1. tetragonal RuPd₃Al₄ (P4/mmm): r²SCAN unscreened plasma energy of the conduction electrons 5.82 eV, lowest unscreened intraband plasma energy over electric-field directions 4.79 eV, ħω of the lowest plasmon 18.88 eV, plasmonic figure of merit −ε′/ε″ at 633 nm 0.63, solar-weighted absorptance of an optically thick sample 37 %, visible light transmittance of a 10 nm film 41 %
2. monoclinic AuRuF₆ (C2/m): r2SCAN+rVV10 shifted to the HSE06 gap calculated onset–gap separation (E_onset − E_gap) 0.05 eV, threshold energy for direct absorption of 10 per micrometer 1.36 eV, direct optical absorption coefficient α at λ = 589 nm 4.0 per μm, maximum theoretical PV efficiency for a 0.5-micrometer-thick absorber (direct absorption only) 31.1 %
3. Ti4Co2AgIn4 (P2/m): r²SCAN magnetic moment per atom 0.0 μ_B/atom
4. orthorhombic Na₅CaBr₇ (Cmcm): r2SCAN+rVV10 shifted to the HSE06 gap refractive index n_a at 589 nm 1.77, refractive index along the b axis at 589 nm 1.76, RI at 589 nm (along c) 1.76
5. C16H14O4S (P-1): r2SCAN + SOC spin splitting ΔE_VB 0.00 meV, valence-band spin-splitting constant 0.00 eV Å, spin-orbit-induced spin splitting in the conduction band 0.00 meV, conduction-band spin-splitting constant α 0.00 eV Å
6. tetragonal NiRh₄Zn₅ (P4/mmm): r²SCAN elastic modulus c11 256 GPa, elastic modulus c12 158 GPa, elastic modulus c13 156 GPa, elastic modulus c33 262 GPa, elastic modulus c44 112 GPa, elastic modulus c66 115 GPa
7. hexagonal Hf₃O (P6₃22): r²SCAN reflectance at a wavelength of 450 nm 51 %, reflectance at a wavelength of 550 nm 47 %, reflectance at a wavelength of 633 nm 46 %, reflectance at a wavelength of 650 nm 46 %
8. orthorhombic Pd₈AgBi₂ (Immm): r²SCAN reflectance at a wavelength of 450 nm 58 %, reflectance at a wavelength of 550 nm 62 %, reflectance at a wavelength of 633 nm 66 %, reflectance at a wavelength of 650 nm 66 %
9. orthorhombic NiPTe (Pmn2₁): r²SCAN calculated band gap including spin-orbit coupling 0.00 eV
10. C4H8AgNO2S (P212121): r2SCAN+rVV10 nearest-neighbour N–H distance 1.02 Å, nearest-neighbour C–H distance 1.09 Å, nearest-neighbour C–O distance 1.24 Å, nearest-neighbour C–S distance 1.80 Å, nearest-neighbour Ag–O distance 2.18 Å
11. C14H12N2O3 (Cc): r2SCAN+rVV10 distance to the convex hull 283 meV/atom, E_coh 5.10 eV/atom, density ρ 1.50 g/cc
12. hexagonal Hf₄GaAlN₂ (P6̄m2): r²SCAN elastic modulus c11 319 GPa, elastic modulus c12 84.9 GPa, elastic modulus c13 108 GPa, elastic modulus c33 282 GPa, elastic modulus c44 129 GPa